Calculated properties

crystal; method; calculated electronic band gap [eV]; expt.
monoclinic gallium(III) sulfide; HSE; 2.98; band gap 2.8 eV